Calculated properties

Q: What does r2SCAN+rVV10 give for a freestanding AlN thin film with (10-10) orientation and 6 cation layers derived from the wurtzite structure (P63mc) (3×2 lateral cell (92 Å²), no adsorbates, 1 substitutional Sc at Al sites, dopants in the film centre) (remark: not checked against measurements)?
A: The solution energy (taking up rock-salt ScN and giving off wurtzite AlN) is 1.288 eV per Sc and the unsigned change in vacuum-level step relative to the undoped film is 0.04 eV.